Simulation summary

Q: What does optB88-vdW give for an isolated sheet of GeBi<sub>2</sub>Te<sub>4</sub> (remark: doubtful)?
A: The E<sub>vac</sub> − E<sub>CBM</sub> is 5.2 eV.

Task: estimate the HSE06 result for an isolated sheet of H<sub>2</sub>MnO<sub>2</sub> (both in-plane lattice constants changed by +1%).
Answer: E<sub>vac</sub> − E<sub>CBM</sub> 1.4 eV

Task: estimate the PBEsol result for an isolated sheet of Sb<sub>2</sub>SeTe<sub>2</sub> (uniaxial strain ε<sub>xx</sub> = -1%, x ∥ shortest lattice vector) (remark: doubtful).
Answer: E<sub>vac</sub> − E<sub>CBM</sub> 4.6 eV

Q: What does HSEsol give for an isolated sheet of ScInSb<sub>2</sub>Te<sub>6</sub> (remark: doubtful)?
A: The E<sub>vac</sub> − E<sub>CBM</sub> is 4.7 eV.

Q: What does r2SCAN+rVV10 give for a sheet of GeSe (+1.5% biaxial strain in its plane)?
A: The E<sub>vac</sub> − E<sub>CBM</sub> is 4.3 eV.

Q: What does HSE06 give for an isolated sheet of MoS<sub>2</sub> (molybdenum sulfide) (uniaxial strain ε<sub>xx</sub> = -2%, x ∥ shortest lattice vector)?
A: The E<sub>vac</sub> − E<sub>CBM</sub> is 4.0 eV.

Q: What does r2SCAN give for an isolated sheet of ordered In<sub>0.5</sub>Ga<sub>0.5</sub>S (remark: doubtful)?
A: The E<sub>vac</sub> − E<sub>CBM</sub> is 4.4 eV.

Q: What does PBE give for an isolated sheet of Bi<sub>2</sub>S<sub>3</sub> (bismuth sulfide) (both in-plane lattice constants changed by +3.6%)?
A: The E<sub>vac</sub> − E<sub>CBM</sub> is 5.7 eV.

Task: estimate the WC result for an isolated sheet of Ga<sub>6</sub>TeS<sub>2</sub>Se<sub>3</sub>.
Answer: E<sub>vac</sub> − E<sub>CBM</sub> 3.6 eV

Q: What does PBEsol give for a sheet of In5GaTe2Se4 (+1.5% biaxial strain in its plane) (remark: doubtful)?
A: The E<sub>vac</sub> − E<sub>CBM</sub> is 4.6 eV.

Task: estimate the HSEsol result for a sheet of SnGeSe2 (+3.6% biaxial strain in its plane).
Answer: E<sub>vac</sub> − E<sub>CBM</sub> 3.8 eV

Task: estimate the PBEsol result for an isolated sheet of SrBi<sub>2</sub>Se<sub>4</sub> (strontium bismuth selenide).
Answer: E<sub>vac</sub> − E<sub>CBM</sub> 5.0 eV

Task: estimate the PBEsol result for an isolated sheet of GaSBr.
Answer: E<sub>vac</sub> − E<sub>CBM</sub> 4.8 eV

Q: What does PBEsol give for an isolated sheet of WS<sub>2</sub> (tungsten sulfide)?
A: The E<sub>vac</sub> − E<sub>CBM</sub> is 3.8 eV.

Q: What does rSCAN give for an isolated sheet of MoSeTe (both in-plane lattice constants changed by -1.5%) (remark: doubtful)?
A: The E<sub>vac</sub> − E<sub>CBM</sub> is 4.9 eV.

Task: estimate the LDA result for an isolated sheet of Sn<sub>2</sub>Ge<sub>2</sub>SeTe<sub>3</sub> (remark: doubtful).
Answer: E<sub>vac</sub> − E<sub>CBM</sub> 3.9 eV